Calculated properties

rev-vdW-DF2 gives cyclo-[CCHCHCHCHCH] on Si-terminated Mo₅Si₃(110) a closest C(ads)–Mo(surf) contact of 2.27 angstrom and a longest C-C bond length in the adsorbate of 1.43 angstrom.